| Formula | Space group | Method | Result |
|---|---|---|---|
| tetragonal SmZn12 intermetallic | I4/mmm, no. 139 | r2SCAN | highest phonon frequency 277 cm-1; mean phonon frequency 133 cm-1; Debye temperature of the mean phonon frequency 256 K; widest phonon gap 0 cm-1; zero point energy 24.8 meV/atom; isochoric specific heat at 298 K 0.334 J/(g K) |
| Zn2(BO3)(OH) | P21 | r2SCAN | highest phonon frequency 3554 cm-1; highest longitudinal phonon frequency at gamma 3554 cm-1; mean phonon frequency 617 cm-1; Debye temperature of the mean phonon frequency 1183 K; widest phonon gap 2115 cm-1; zero point energy 114.7 meV/atom |